DFT results

With RPBE//r²SCAN+rVV10, we obtain for the etch step (*N)2(*NH)SiF + HF(g) + HF(g) → (*N)2SiF2···*NH2 + HF(g) (HF adding across the Si-N back bond (to *NH), with a second HF as the proton's relay) on a-Si3N4 (4.3 F nm⁻², 4.3 NH nm⁻²) (at the Si that starts bonded to F at 1.59, N at 1.69, N at 1.80 and N at 1.84 Å, 1.16 nm² cell) (remark: not checked against measurements; one patch of a glass that a learned potential made; one site of one small amorphous model; the surface is metastable, as it has a lower form) a pre-reaction coadsorption energy of the two molecules (negative values indicate binding) of -0.56 eV.